DFT results

Calculations on a neutral Te vacancy in Tm11Sb2Te20 in P2/m with DFT (r2SCAN) (remark: 4f moments left out) yield a change of the net moment by a vacancy of 0.00 μB.
With DFT (r2SCAN), we obtain for a neutral In vacancy in tetragonal TlInTe2 in I4/mcm a change of the net moment by a vacancy of 0.72 μB.
Calculations on a neutral Si vacancy in tetragonal GeSi8 in I41/amd with DFT (r2SCAN) yield a change of the net moment by a vacancy of 0.00 μB.
Calculations on a neutral W vacancy in triclinic Y5TaWO12 in P-1 with DFT (r2SCAN) yield a change of the net moment by a vacancy of 2 μB.